According to HSEsol, the (1 1 0) surface plane of Zr2Pt2GaSb (space group I-42d) (6.6 Å film) has a vacuum work function of 4.0 eV.
At the r²SCAN+SOC level, the (010) surface of Ba2Zn2Al (space group C2/m) (9.9 Å film) shows a density of states within about 0.2 eV of the Fermi energy of 0.604 states/eV per atom.